First-principles data

According to DD-r²SCAN, a N–S defect pair (N(O)–S(O)) in monoclinic gallium oxide (lowest formation energy configuration for each q) (remark: not checked against measurements) has a relaxation volume (charge -1, Fermi level at the valence band top) of 14.2 Å³, a relaxation volume (charge -1, Fermi level at the conduction band bottom) of 7.0 Å³, a slope of the formation energy with tensile biaxial strain in the (001) plane (charge -1, Fermi level at the valence band top) of -186 meV/% and a slope of the formation energy with tensile strain under uniaxial stress along [100] (charge -1, Fermi level at the valence band top) of -31 meV/%.
According to PBEsol ΔSCF on HSE06 geometries, an O atom (bonded to 1 H at 0.99 Å, 1 Zn at 1.97 Å and 1 In at 2.16 Å; bonded to the added H; 6.3 Å into the amorphous InGaZn4O7 from the interface) at N on O's site with added H (charge +3; spin moment 1 μB; 5.8 Å into the amorphous InGaZn4O7 from the interface) in a stack of amorphous Al2O3 on amorphous InGaZn4O7 (remark: atoms' shifts narrowly missed their lab check; one small model of the interface; the mean of any spin-split line; includes a wider rearrangement of the stack; atoms move off their sites) has a core-level O 1s binding-energy shift (relative to the mean line inside the amorphous InGaZn4O7 without the defect) of 1.57 eV.
According to HSE06 hybrid DFT, O_i point defect near the interface of a-Al2O3 on a-InGaZnO4 (in a-InGaZnO4, 6.0 Å from interface 2, bonded to 2 O when q = +2 and to 1 Ga + 3 In + 1 Zn when q = -2) (remark: one site in one model; the glass itself may hold the carrier; includes a wider rearrangement of the stack; the defect moves or rebonds away from this site; not converged with the cell's size; this method missed its lab check) has a transition level above valence band of amorphous InGaZnO4 (0/-2) of 1.77 eV, a transition level below conduction band of amorphous InGaZnO4 (0/-2) of 0.85 eV, a transition level above valence band of amorphous Al2O3 (0/-2) of 1.70 eV and a transition level below conduction band of amorphous Al2O3 (0/-2) of 3.73 eV.
At the harmonic transition-state theory on RPBE//rev-vdW-DF2 level, the reaction Ir(EtCp)(cod)* → Ir(cyclo[CCH2CH2CHCHCH2CH2CH])(EtCp)* + H* on Ir(211) precovered with 1.1 (EtCp) per nm² (1.82 nm² cell, cod: 1,5-cyclooctadiene) (remark: the layer rearranges into a higher form than its reference, and a lower one may exist; an adsorbate's ring lies on the surface, and has nearly left its metal; the barrier may be far too high, as the path may not begin at the reactant's lowest pose; the search may have missed a lower arrangement of the layer; may be too fast, as any rise to the separated fragments isn't counted; the reactant is unbound in this method, so this means little) shows a log10 of the forward rate constant in s⁻¹ (200 °C) of 2.0, a log10 of the forward rate constant in s⁻¹ (300 °C) of 4.0 and a log10 of the forward rate constant in s⁻¹ (400 °C) of 5.3.
At the r2SCAN meta-GGA level, an O atom (bonded to 2 In and 2 Zn; 3.27 Å from the defect) at interstitial H (charge -1; as a hydroxyl; nearest metals Zn at 2.3 Å, Zn at 2.4 Å, Zn at 2.5 Å, Zn at 2.5 Å and Zn at 2.5 Å) in amorphous In-Zn oxide (In:Zn = 1:3) (remark: not checked against measurements; a learned potential made the glass; it may ionize in a larger cell; metals trap two of the electrons, and in HSE06 such forms are almost never as stable as charge +1; without the cell's charged background, about 0.2 eV higher per unit of positive charge; with the core hole its sign may differ) shows an initial-state O 1s binding-energy shift (relative to its element's mean in the defect-free film) of 0.16 eV and an initial-state O 1s binding-energy shift (relative to the same atom without the defect) of 0.00 eV.
At the r2SCAN meta-GGA level, a vacancy–H defect pair (V(Al)–H(i)) in aluminum arsenide (AlAs) (charge 0, C3v symmetry, atom: the defect's H, with 1 As as neighbours) (remark: the ground state's spin is unsure) shows a single-atom (Einstein) wavenumber (stiffest axis, with all other atoms held) of 2205 cm-1, a single-atom (Einstein) wavenumber (middle axis, with all other atoms held) of 548 cm-1 and a single-atom (Einstein) wavenumber (softest axis, with all other atoms held) of 548 cm-1.
At the r2SCAN meta-GGA level, an O atom (bonded to 4 In; 2.67 Å from the defect) at interstitial H (charge +1; as a hydroxyl; nearest metals Zn at 2.6 Å, In at 2.6 Å, In at 2.7 Å, In at 2.7 Å and In at 2.8 Å) in amorphous In-Ga-Zn oxide (In:Ga:Zn = 5:1:3) (remark: not checked against measurements; a learned potential made the glass; without the cell's charged background, about 0.2 eV higher per unit of positive charge; with the core hole its sign may differ) shows an initial-state O 1s binding-energy shift (relative to its element's mean in the defect-free film) of 0.10 eV and an initial-state O 1s binding-energy shift (relative to the same atom without the defect) of 0.24 eV.
At the ωB97M-V/SMD//B3LYP-D4 level, the intermediate for Si-O bond breaking in SiO2 wet etching by aqueous F⁻ (cluster model Si(OH)2F-OSi(OH)3) (2 further explicit waters, etchant at 1 mol/L, associative path; at this point: adduct) shows a Si-O Wiberg bond order (bond to the leaving group) of 0.66, an intrinsic atomic orbital charge on the central Si of 1.95 e and an intrinsic atomic orbital charge on the leaving O of -1.03 e.
According to DFT (PBEsol), perovskite (SrTiO3)_8 containing 2 Sr-site Ca and 2 Ti-site Zr (P1, one SQS, σij = 0, pseudocubic frame with a ≤ b ≤ c) (remark: not checked against measurements) has a lattice constant a of 3.914 Å, a lattice constant b of 3.914 Å, a lattice constant c of 3.966 Å and a volume per formula unit of 60.75 Å³.
According to transition-state theory on HSE06-D3(BJ)//r²SCAN+rVV10 with a ωB97M-V cluster correction, the reaction N-H* + B(NMe2)3 → N-B(NMe2)2* + HNMe2 (first ligand exchange) on β-Si3N4(0001) (NH2: 6.0/nm², NH: 6.0/nm²) (simulation box cross-sectional area: 1.50 nm2) (remark: r2SCAN+rVV10 missed its lab check on barriers) has a log10 of the rate constant of crossing the barrier in s⁻¹ (from the adsorbed state, 100 °C) of -15.8, a log10 of the rate constant of crossing the barrier in s⁻¹ (from the adsorbed state, 200 °C) of -9.9, a log10 of the rate constant of crossing the barrier in s⁻¹ (from the adsorbed state, 300 °C) of -6.1 and a log10 of the rate constant of crossing the barrier in s⁻¹ (from the adsorbed state, 400 °C) of -3.4.
At the HSE06 ΔSCF on r²SCAN+rVV10 geometries level, a surface In atom (bonded to 5 O, and to O of the adsorbate; 1.0 Å below the adsorbate-free surface's top heavy atom; one of 2 alike) beside intact adsorbed acetylacetone (enol) on (111)-oriented bixbyite In2O3 with a bare surface (at a coverage of 0.56/nm²) (remark: its calibration, in a metal, may not carry over; at best metastable, as a reacted form is lower) shows a core-level In 3d5/2 binding energy (from the vacuum level of the adsorbate-free surface, calibrated to one measured line) of 449.47 eV.
At the HSE06 hybrid DFT level, a Si atom (bonded to 4 Si at 2.37 to 2.43 Å; 2.9 Å from the defect's centre; 2.1 Å into the Si from the interface) at interstitial H (charge -1; 1.0 Å into the Si from the interface) in a stack of (001)Si/Si4O5N2 structure (remark: one small model of the interface; a bond of the stack has broken) shows an intrinsic-atomic-orbital (IAO) charge of Si (ground state) of -0.07 e.
According to LAK on r²SCAN geometries, an O atom (bonded to 3 In and 1 Ga; 3.16 Å from the defect) at an O vacancy holding two H (charge 0; as two H on metals; the missing O was bonded to 3 In; nearest metals In at 1.9 Å, In at 2.1 Å, In at 2.3 Å, In at 3.1 Å and Ga at 3.4 Å) in a-In–Ga–Zn–O with cation ratio In:Ga:Zn = 2:1:1 (remark: such values missed their lab check; a learned potential made the glass) has a quadrupole coupling C_Q of ¹⁷O of -2.26 MHz.
According to r²SCAN on r²SCAN+rVV10 geometries, an F atom (in F5W; bonded to W; F-W 1.88 Å; one of 4 alike) of the adsorbed product of the step S-H* + WF6 → S-WF5* + HF on Ge(100)-(2×1) with one SH and one H coadsorbed on each dimer in a non-alternating arrangement along the row (at a coverage of 0.78/nm²) (remark: the product may have lower forms; less sure, as electrons probably drifted into a level that the hole pulls down) has a Bader charge of F (with the core hole, counting its charge) of 0.01 e and an adsorbate's gain of Bader electrons with the core hole (which overstates the charge transfer) of 0.36.
According to r²SCAN+rVV10, one H2 molecule on free-standing monolayer h-BN with a triangular 16-atom hole (ten B and six N) whose 12 rim atoms are replaced by O (in its physisorption well on the upper side, the relaxed defect's two sides differing and one being called the upper) has a H-H bond length in the molecule of 0.744 Å, a largest displacement of an atom of the sheet of 0.04 Å and a net spin moment of 0.00 μB.
At the ωB97M-V/SMD//B3LYP-D4 level, TS1 (Cd(OH)(H2O)2-SeH + HCl, Cd–Se cleavage, CdSe cluster model, aq.) (3 further explicit waters, etchant at 1 mol/L, its parts already together, a path on which the metal first binds the new group; at this point: Cd-Cl forms and Cd-O breaks) shows a Cd-Se Wiberg bond order (bond to the leaving group) of 0.41, an intrinsic atomic orbital charge on the central Cd of 1.45 e, an intrinsic atomic orbital charge on the leaving Se of -0.74 e and a Cd-Cl Wiberg bond order (forming bond) of 0.08.